Calculated properties

compound; case; theory; shortest adsorbate–surface C–Zr distance [Å]; shortest adsorbate–surface Zn–O distance [Å]; maximum change in Zn–C bond length upon adsorption [Å]
ZnMe2 adsorbed on bare monoclinic ZrO2(-111); adsorbed without dissociation, 0.75/nm²; r2SCAN+rVV10; 2.71; 2.14; 0.112